The (010) face of ZnMgO2 [Cm, monoclinic] (8.2 Å thick layer) was studied in GGA-PBEsol, where its E_vac − E_VBM equals 5.72 eV.
Within PW91, the (11-20) face of TiSiC2 [P3m1, trigonal] (8.1 Å thick layer) is found to have an E_vac − E_VBM of 4.36 eV.
Within GGA-PBE, the (100) surface of ZrSiO4 [I-4m2] (7.4 Å film) is found to have an E_vac − E_VBM of 5.78 eV.
Within PBE0, the (110) surface of half-Heusler ScNiSb [F-43m] (19.2 Å film) is found to have an E_vac − E_VBM of 4.26 eV.
Within LDA, a sheet of BiSbSeTe2 [R3m] (2 layers) (remark: doubtful) is found to have an E_vac − E_VBM of 5.69 eV.
Within GGA-PBE, the (11-20) face of hexagonal La2O3 [P-3m1, trigonal] (9.8 Å thick layer) is found to have an E_vac − E_VBM of 3.84 eV.
Within GGA-PBE, the (0001) face of alpha-quartz SiO2 (9.1 Å thick layer) is found to have an E_vac − E_VBM of 8.33 eV. Experiment gives SiO2 (amorphous) an ionisation energy of 9.4 eV.
Within PBE+D3(BJ), a 2D sheet of Bi3SbTe6 [Cm, monoclinic] (layer count 2) (remark: doubtful) is found to have an E_vac − E_VBM of 4.85 eV.
V_Te (q = 0) (site 4 of 6) in a sheet of BiScSb2Te6 (20-site supercell) was studied in GGA-PBE (remark: doubtful), where its E_vac − E_VBM equals 4.69 eV.
Within r2SCAN+D3(BJ), a 2D sheet of Bi2Sb2S3Te3 [Cm, monoclinic] (number of layers: 1) (remark: doubtful) is found to have an E_vac − E_VBM of 6.15 eV.
The (100) surface of AlGaN2 [Pca21] (8.2 Å film) was studied in GGA-PBE, where its E_vac − E_VBM equals 5.62 eV.
A 2D sheet of tetradymite-type Bi2Te2Se [R-3m, rhombohedral] (layer count 3) was studied in HSEsol, where its E_vac − E_VBM equals 5.54 eV.
The (11-20) face of AlInN2 [P3m1, trigonal] (6.6 Å thick layer) was studied in HSE06@PBE, where its E_vac − E_VBM equals 6.20 eV.
Within SCAN, a 2D sheet of SnGeSe3S is found to have an E_vac − E_VBM of 6.13 eV.
The (11-20) face of Cd2Pb3S3Te2 [R3m, rhombohedral] (6.3 Å thick layer) was studied in GGA-PBEsol, where its E_vac − E_VBM equals 4.60 eV.
Within GGA-PBE, a 2D sheet of PbSiAs2 [R3m, rhombohedral] (number of layers: 1) (remark: doubtful) is found to have an E_vac − E_VBM of 3.76 eV.
Within GGA-PBE, a sheet of Bi2Sb2SeSTe4 (remark: doubtful) is found to have an E_vac − E_VBM of 5.75 eV.
The (110) surface of zinc-blende GaN [F-43m] (9.5 Å film) was studied in PBEsol+D3(BJ), where its E_vac − E_VBM equals 5.87 eV. In experiments on GaN (P63mc), the ionisation energy is 7.5 eV (p-type; sum of electron affinity and band gap).
Within GGA-PBEsol, the (100) face of Ga3PAs2 [Imm2, orthorhombic] (7.9 Å thick layer) is found to have an E_vac − E_VBM of 5.09 eV.
Within GGA-PBE, the (110) surface of NaAlAsI [Fmmm] (5.9 Å film) is found to have an E_vac − E_VBM of 4.43 eV.
The (100) face of Ga2InPAs2 [Imm2, orthorhombic] (6.1 Å thick layer) was studied in HSE06@PBE, where its E_vac − E_VBM equals 5.38 eV.
The (11-20) surface of In3P2As [P3m1] (8.4 Å film) was studied in revTPSS, where its E_vac − E_VBM equals 5.12 eV.
The (11-20) face of Li2FCl [P3m1, trigonal] (14.2 Å thick layer) was studied in RPBE, where its E_vac − E_VBM equals 7.29 eV.
The (010) face of monoclinic CaC2-II (4.1 Å thick layer) was studied in GGA-PBEsol, where its E_vac − E_VBM equals 5.87 eV.
A 2D sheet of GaIn5Te2Se4 was studied in HSE06@PBE, where its E_vac − E_VBM equals 6.08 eV.
The (100) face of Ga6P3Sb2As [C2, monoclinic] (12.3 Å thick layer) was studied in GGA-PBE, where its E_vac − E_VBM equals 4.87 eV.
Within LDA, the (11-20) face of Hg5SSe4 [R3m, rhombohedral] (4.3 Å thick layer) is found to have an E_vac − E_VBM of 5.57 eV.
Within GGA-PBEsol, the (11-20) face of Zn3Cd2S3Te2 [R3m, rhombohedral] (4.1 Å thick layer) is found to have an E_vac − E_VBM of 5.80 eV.
Within r²SCAN, a sheet of SiC [P-6m2] (3 layers) is found to have an E_vac − E_VBM of 5.28 eV. In experiments on SiC (phase not stated), the ionisation energy is 6.46 eV (p-type; sum of electron affinity and band gap).
The (110) face of α-CsCl (8.6 Å thick layer) was studied in GGA-PBEsol, where its E_vac − E_VBM equals 5.41 eV. As measured, CsCl (Pm-3m) has an ionisation energy of 7.71 eV (photoelectric threshold).
Within GGA-PBEsol, a neutral O vacancy (4-fold site) in a sheet of HAlO2 (32-atom cell) (remark: doubtful) is found to have an E_vac − E_VBM of 3.22 eV.
The (001) surface of diamond-cubic Ge [Fd-3m] (8.5 Å film, hydrogen-capped) was studied in GGA-PBE, where its E_vac − E_VBM equals 4.86 eV.